Calculated properties

HSE06 on r2SCAN geometries predicts that a Ga atom (bonded to 4 O at 1.79 to 1.94 Å) in amorphous InGaZnO4 of low density (4.75 g/cm³) (defect-free, quenched sample 5) (remark: such values missed their lab check; a learned potential made the glass; the sign means little, as η is near 1) has a ⁷¹Ga quadrupolar coupling constant C_Q of 23.4 MHz.